MoO₆W (Amm2), under +1.12% shear between [010] and [001] by AM05 => calculated smallest direct gap 1.602 eV
Ag₂HgIn₂S₅ (P3m1) by optB88-vdW => volume 27 Å³/atom
SnSiO4 (Cmmm), +1% biaxial strain in the (001) plane, other dimensions held by GW (G₀W₀@PBE) => calculated band gap 3.8 eV
Cl₆TeTl₂ (Fm3̄m), -2% [001] uniaxial strain by GGA-PBE => hole mass (harmonic mean over directions) 2.659 m_e